{"formula": "Li/Sc co-doped rocksalt ZnO with 25% Li and 25% Sc on the cation sites", "case": "relaxed lattice parameters and positions (zero stress), one Zn24Li12Sc12O48 SQS, no configurational averaging", "xc": "HSE06 on r²SCAN+rVV10 geometries", "remark": "this method missed its lab check", "theoretical bandgap (counting any defect levels) [eV]": 4.40}
{"formula": "zincblende AlN doped with O on 12.5% of anion sites and compensated by vacancies on 4.17% of cation sites", "case": "Al46N42O6 supercell, cell shape and volume relaxed to zero stress", "xc": "r²SCAN+rVV10", "remark": "the same calculation in HSE06 missed its lab check", "theoretical bandgap (counting any defect levels) [eV]": 2.81}